Compound & System & Method & Remark & Energy relative to 0.5 perovskite SrTiO3 + 0.5 perovskite SrHfO3 [meV per formula unit] \\
\hline
a (111) superlattice of perovskite SrTiO3 and SrHfO3 & 2 and 2 cation planes in turn, stress-free & DFT-LDA & not checked against measurements & 83.6 \\